Computed values

A Zn atom (bonded to 4 O; to 5 O without the defect; 2.38 Å from the defect) at an O vacancy holding one H (charge -1; as H on metal; the missing O was bonded to 1 In, 1 Ga and 2 Zn; nearest metals Zn at 1.9 Å, Ga at 1.9 Å, In at 2.3 Å, Zn at 2.4 Å and Ga at 3.5 Å) in underdense amorphous InGaZnO4 of density 5.53 g/cm³ was studied in LAK on r2SCAN geometries (remark: such values missed their lab check; a learned potential made the glass; it may ionize in a larger cell; metals trap two of the electrons, and in HSE06 such forms are almost never as stable as charge +1), where its quadrupole coupling C_Q of ⁶⁷Zn equals -15.6 MHz.